Computed values

Crystal; Space group; Method; Remark; Energy relative to the Cm order with 75% unlike pairs [meV/atom]
TaNbCN; Pmn2_1; r²SCAN; doubtful: it includes the strain energy of another functional's geometry; -2.438